Calculated properties

We ran r²SCAN on diffusion of the interstitial H along the coincidence interface of tetragonal MoSi2(110) with β-Si3N4(0001) (coincidence-site match of 3:1 surface cells, θ = 29.9°, Si3N4 strain 3.1%, 2.8%) (remark: this method missed its lab check; an idealized interface; some host atoms leave their sites in the lowest form) and found that its energy change on moving the defect from bulk MoSi2 to the boundary (negative if energetically favourable) is -1.77 eV.